Formula, System, Functional, Remark, Binding energy offset of the aluminum 2p3/2 photoemission peak from the substrate's own peak [eV]
bare α-Al2O3(0001), "surface Al atom (bonded to 5 O; 1.5 Å below the adsorbate-free surface's top heavy atom) beside reacted SiMe3(OH) (split into C2H7OSi (on Al and O) and CH3 (on Al)), coverage 0.73 per nm²", PBEsol ΔSCF on r2SCAN+rVV10 geometries, "its lab check passed, but had no case like this; other products may be lower", 0.26